Calculated properties

When the point defect In_Zn in ordered Mg0.75Zn0.25O in #221 (1 in 4) is calculated with GGA-PBE (remark: doubtful), the net spin magnetization integrated over the cell is 0.341 Bohr magnetons and the highest spin moment of any atom is 0.071 Bohr magnetons.
We ran GGA-PBEsol on the point defect As_S in Li3 Nb1 S4 in #215 (6.25% As) and found that its net spin magnetization integrated over the cell is 0.999 Bohr magnetons and its highest spin moment of any atom is 0.290 Bohr magnetons.
When a vanadium-on-Se substitution in magnesium selenate in #63 (1 in 6) is calculated with GGA-PBE, the net spin magnetization integrated over the cell is 1 Bohr magnetons and the highest spin moment of any atom is 0.168 Bohr magnetons.
When the point defect C_Ga in gallium(II) sulfide in #166 (7.14% C) is calculated with r²SCAN+D3(BJ), the net spin magnetization integrated over the cell is 1 Bohr magnetons and the highest spin moment of any atom is 0.195 Bohr magnetons.
We ran r²SCAN on the point defect Al_Si in Cs2 Se3 Si1 in #12 (25% Al) (remark: doubtful: the moment doesn't fit the electron count, so bands are partly filled on this k-mesh) and found that its net spin magnetization integrated over the cell is 0.863 Bohr magnetons and its highest spin moment of any atom is 0.156 Bohr magnetons.
When the point defect In_Mo (site 1 of 2) in ordered W0.25Mo0.75Se2 in #187 (1 in 9) is calculated with GGA-PBEsol (remark: doubtful), the net spin magnetization integrated over the cell is 0.000 Bohr magnetons and the highest spin moment of any atom is 0.000 Bohr magnetons.
When the point defect P_Se (site 1 of 4) in S1 Se1 Si1 in #1 (25% P) is calculated with GGA-PBE, the net spin magnetization integrated over the cell is 1 Bohr magnetons and the highest spin moment of any atom is 0.731 Bohr magnetons.
We ran r²SCAN on Pb substituting for In (site 1 of 5) in In5AlAs6 in P3m1 (1 in 15) (remark: doubtful) and found that its net spin magnetization integrated over the cell is 0.274 Bohr magnetons and its highest spin moment of any atom is 0.027 Bohr magnetons.
When the neutral point defect V_As (next to 4 Al) in Al2 As3 Ga1 in #156 (24-atom cell) is calculated with DFT-LDA (remark: doubtful: the moment doesn't fit the electron count, so bands are partly filled on this k-mesh), the net spin magnetization integrated over the cell is 0.777 Bohr magnetons and the highest spin moment of any atom is 0.047 Bohr magnetons.
When the point defect Zn_Ga in a sheet of Al1 Ga1 O3 (1 in 7) is calculated with AM05, the net spin magnetization integrated over the cell is 1 Bohr magnetons and the highest spin moment of any atom is 0.139 Bohr magnetons.
We ran r²SCAN on the point defect P_O (site 3 of 3) in O6 Si2 Ti1 in #5 (16.7% P) and found that its net spin magnetization integrated over the cell is 1 Bohr magnetons and its highest spin moment of any atom is 0.372 Bohr magnetons.
We ran PBE+D3(BJ) on C substituting for N (site 4 of 8) in GeSi2N4 in Pm (12.5% C) and found that its net spin magnetization integrated over the cell is 1 Bohr magnetons and its highest spin moment of any atom is 0.536 Bohr magnetons.
We ran GGA-PBEsol on Zr substituting for Lu in LuGaO3 in P3m1 (under -3.6% of biaxial strain in the (0001) plane (on the ordered crystal's own axes), 14.3% Zr) (remark: doubtful) and found that its net spin magnetization integrated over the cell is 0.331 Bohr magnetons and its highest spin moment of any atom is 0.017 Bohr magnetons.
We ran PBE+D3(BJ) on the point defect Cd_Al (site 5 of 8) in ordered AlSe0.625S0.375 in #156 (1 in 24) (remark: doubtful) and found that its net spin magnetization integrated over the cell is 0.125 Bohr magnetons and its highest spin moment of any atom is 0.011 Bohr magnetons.
When Au substituting for Ca in CaCdF4 in R-3m (1 in 4) is calculated with GGA-PBE, the net spin magnetization integrated over the cell is 1 Bohr magnetons and the highest spin moment of any atom is 0.627 Bohr magnetons.
We ran GGA-PBEsol on the point defect Pb_In (site 2 of 3) in ordered In0.6Al0.4P0.8As0.2 in #8 (1 in 9) (remark: doubtful) and found that its net spin magnetization integrated over the cell is 0.304 Bohr magnetons and its highest spin moment of any atom is 0.032 Bohr magnetons.